DFT results

monoclinic SnIn2Pd3Cu3Sb [Pm], +0.5% biaxial strain in the (001) plane | r²SCAN | first-shell Sb bond distance (max.) 2.960 Å | lattice strain Δd/d_0 of the (001) planes -0.465 %
monoclinic Bi2Sb4SeTe8 [Cm], +1.2% biaxial strain in the (001) plane | HSE06+D3 | first-shell Sb bond distance (max.) 3.221 Å | lattice strain Δd/d_0 of the (001) planes -1.360 %
orthorhombic In4NSb3 [I222], at 4 GPa | GGA-PBEsol | first-shell Sb bond distance (max.) 3.214 Å | volume change -6.018 %
triclinic SnZn2GeAsSb3 [P1], at 0.5 GPa | GGA-PBEsol | first-shell Sb bond distance (max.) 2.812 Å | volume change -0.917 %
orthorhombic GaIn5Sb6 [C222], +3% biaxial strain in the (010) plane | r²SCAN | first-shell Sb bond distance (max.) 2.879 Å | lattice strain Δd/d_0 of the (010) planes -3.120 %
monoclinic GeBiSbTe4 [Cm], -1.2% biaxial strain in the (100) plane | r2SCAN+rVV10 | first-shell Sb bond distance (max.) 3.215 Å | lattice strain Δd/d_0 of the (100) planes 0.968 %
monoclinic InSn4AuSb4 [P2], -0.5% uniaxial strain along [001] | GGA-PBEsol | first-shell Sb bond distance (max.) 3.603 Å
orthorhombic GaInPSb [P2221], +3% biaxial strain in the (001) plane | r²SCAN | first-shell Sb bond distance (max.) 2.787 Å | lattice strain Δd/d_0 of the (001) planes -2.942 %